Crystal	System	Functional	Remark	Change in defect formation energy at +2% biaxial strain in the (001) plane, most favorable orientation, charge state -1, Fermi level at the VBM [meV]
AlAs	complex of Be on the Al site and Be on the Al site, in its lowest form at each charge	hybrid DFT (HSE06)	a charge isn't stable at this strain; not checked against measurements	31